We ran HSE06 on Be₈HfSc₃ (Fmmm) and found that its DOS near E_F (about ±0.4 eV) is 0.444 states/eV per atom. When MoNb₂S₁₆V₄W (Amm2) is calculated with rVV10, the DOS near E_F (about ±0.4 eV) is 0.473 states/eV per atom, the spin polarization near the Fermi level is -18.09 % and the max. atomic spin moment m_s is 0.859 Bohr magnetons. When SSeU (Pnma) is calculated with rVV10, the DOS near E_F (about ±0.4 eV) is 1.404 states/eV per atom, the spin polarization near the Fermi level is 97.04 % and the max. atomic spin moment m_s is 1.918 Bohr magnetons. When Ge₄MoTaTi₄Zr₂ (I4mm) is calculated with HSE06, the DOS near E_F (about ±0.4 eV) is 0.553 states/eV per atom. We ran HISS on AlHfN₆Zr₄ (C2/m) (+1% biaxial strain parallel to (001), zero out-of-plane strain) and found that its DOS near E_F (about ±0.4 eV) is 0.194 states/eV per atom. When Al₈Ta₂W (C2/m) (-2% uniaxial strain parallel to [001]) is calculated with r²SCAN, the DOS near E_F (about ±0.4 eV) is 0.347 states/eV per atom, the total energy per atom referenced to zero strain is 3.561 meV per atom and the σ_uniaxial (tensile > 0) is -3.804 GPa. When BaO₆SrTaZr (P4₂/mmc) is calculated with r2SCAN+D3(BJ)-ATM, the DOS near E_F (about ±0.4 eV) is 0.194 states/eV per atom and the E − E(F4̄3m ordering) is -2.487 meV per atom. When CrFe₃N₄ (Pc) is calculated with PBEsol, the DOS near E_F (about ±0.4 eV) is 0.786 states/eV per atom, the spin polarization near the Fermi level is -2.42 % and the max. atomic spin moment m_s is 0.784 Bohr magnetons.